Simulation summary

PuSn3 [Pm-3m] was studied in r²SCAN, where its mean Pu Bader volume equals 22.4 Å3 and its mean Sn Bader volume equals 26.5 Å3.